## H interstitial in amorphous In-Ga-O (In:Ga = 1:1), S5 (180-atom structural model)
DD-PBE0 + transition-state theory with r2SCAN prefactors results
remark: a learned potential made the glass; the activation energy is too high, to judge by measurements
lg(D0 / cm² s⁻¹), charge state +1, Arrhenius fit over 100–400 °C: -0.5

## interstitial H in amorphous In-Ga-Zn-O with an In:Ga:Zn atomic ratio of 1:2:1, S3 (171-atom structural model)
r2SCAN + transition-state theory results
remark: a learned potential made the glass; the activation energy is too high, to judge by measurements
lg(D0 / cm² s⁻¹), charge state +1, Arrhenius fit over 100–400 °C: -1.3

## oxygen vacancy in amorphous Ga2O3, S5 (180-atom structural model)
HSE06 (relaxed in HSE06) + transition-state theory with r2SCAN prefactors results
remark: a learned potential made the glass; not checked against measurements
lg(D0 / cm² s⁻¹), charge state +2, Arrhenius fit over 100–400 °C: -0.1

## oxygen vacancy in amorphous In–Ga–Zn–O (In:Ga:Zn = 1:3:2), S5 (168-atom structural model)
DD-PBE0 + transition-state theory with r2SCAN prefactors results
remark: a learned potential made the glass; not checked against measurements
lg(D0 / cm² s⁻¹), charge state +2, Arrhenius fit over 100–400 °C: -0.8

## interstitial hydrogen in amorphous InGaZnO4, S4 (168-atom structural model)
HSE06 + transition-state theory with r2SCAN prefactors results
remark: a learned potential made the glass; the activation energy is too high, to judge by measurements
lg(D0 / cm² s⁻¹), charge state +1, Arrhenius fit over 100–400 °C: -0.6

## interstitial H in amorphous In-Ga-Zn-O with an In:Ga:Zn atomic ratio of 3:2:1, S5 (174-atom structural model)
HSE06 (relaxed in HSE06) + transition-state theory with r2SCAN prefactors results
remark: a learned potential made the glass; the activation energy is too high, to judge by measurements
lg(D0 / cm² s⁻¹), charge state +1, Arrhenius fit over 100–400 °C: -2.5

## H interstitial in amorphous Ga-Zn-O (Ga:Zn = 1:5), S1 (150-atom structural model)
r2SCAN + transition-state theory results
remark: a learned potential made the glass; the activation energy is too high, to judge by measurements
lg(D0 / cm² s⁻¹), charge state +1, Arrhenius fit over 100–400 °C: -0.6

## interstitial H in amorphous In-Ga-Zn-O with an In:Ga:Zn atomic ratio of 4:1:1, S4 (174-atom structural model)
HSE06 + transition-state theory with r2SCAN prefactors results
remark: a learned potential made the glass; the activation energy is too high, to judge by measurements
lg(D0 / cm² s⁻¹), charge state +1, Arrhenius fit over 100–400 °C: -0.7